DFT results

## amorphous SiO2 with 4.1 OH per nm², etch step (*O)3SiF + H2O(g) → (*O)2SiF(OH) + *OH (H2O breaking the Si-O back bond), at a site where one Si atom starts bonded to F at 1.58, O at 1.60, O at 1.61, O at 1.64 Å, 1.45 nm² cell
HSE06-D3(BJ)//r²SCAN+rVV10 results
remark: not checked against measurements; one patch of a glass that a learned potential made; one site of one small amorphous model; the reference surface relaxed to a lower form; the surface is metastable, as it has a lower form
adsorption energy before reaction (negative if bound): -0.65 eV
reaction energy (from the separated reactants to the product): -1.46 eV
reaction energy (from the separated reactants to the product, at the best site found): -1.50 eV

## β-Si3N4(0001) surface with 6.0 NH2/nm² and 6.0 NH/nm², reaction N-SiCl3* + N2H4 → N-SiCl2(NHNH2)* + HCl (co-reactant's ligand exchange; following N-H* + SiCl4 → N-SiCl3* + HCl; the grafted Si is bonded to one NH of the surface), 1.50 nm² cell
r²SCAN+rVV10 results
remark: not checked against measurements
adsorption energy before reaction (negative if bound): -0.69 eV
reaction energy (from the separated reactants to the separated products, at the best site found): 0.15 eV

## Si(100)-(2×1):Cl with one Cl per dimer atom, etch step (*O)(*Si)(*SiCl)SiCl + Cl2(g) → (*O)(*Si)SiCl2 + *SiCl2 (Cl2 breaking the Si-Si dimer bond; O inserted in one of its back bonds), 1.18 nm² cell
r²SCAN+rVV10 results
remark: not checked against measurements
adsorption energy before reaction (negative if bound): -0.21 eV

## hydroxylated rutile SnO2(110), with 4.7 terminal OH and 4.7 bridging OH per nm², reaction O-GaMe2* + H2O → O-GaMe(OH)* + CH4 (co-reactant's ligand exchange; following O-H* + GaMe3 → O-GaMe2* + CH4; the grafted Ga is bonded to one O and one OH of the surface), 1.29 nm² cell
ωB97M-V//r²SCAN+rVV10 results
remark: not checked against measurements; sensitive to the slab's thickness
adsorption energy before reaction (negative if bound): -0.72 eV
reaction energy (from the separated reactants to the separated products): -1.20 eV
reaction energy (from the separated reactants to the adsorbed products, before desorption): -1.39 eV
desorption energy of the gaseous product: 0.19 eV

## clean Si0.5Ge0.5(001)-(2×1) surface, reaction SiH3CH3(g) → SiH2CH3* + H* (dissociative adsorption) at the two atoms of one dimer (bare Si and bare Si), 2.46 nm² cell
rev-vdW-DF2//r²SCAN+rVV10 results
remark: not checked against measurements; one random arrangement of the alloy
adsorption energy before reaction (negative if bound): -0.42 eV
reaction energy (from the separated reactants to the product): -1.98 eV

## Cl-covered Ge(001)-2×1, reaction P(SiH3)3(g) + Cl* → P(SiH3)2* + SiH3Cl(g) (exchange with a surface group; the two bonds swap partners) at a surface Ge atom, 2.56 nm² cell
RPBE//r²SCAN+rVV10 results
remark: not checked against measurements
adsorption energy before reaction (negative if bound): 0.74 eV
reaction energy (from the separated reactants to the separated products): 0.47 eV
reaction energy (from the separated reactants to the adsorbed products, before desorption): 1.53 eV
desorption energy of the gaseous product: -1.06 eV